First-principles data

When the Ge3≡Ge• center with its central Ge replaced by N near the interface between Al2O3 and Ge(001) (at a depth of 0.3 Å in Ge, measured from interface 1 between its upper (001) face and Al2O3) is calculated with HISS (remark: one site in one model; one charge is only metastable; the same calculation in HSE06 missed its lab check), the E(+1/0) − EV, with EV of Ge is -0.06 eV and the E(-1/-2) − EV, with EV of Ge is 1.03 eV.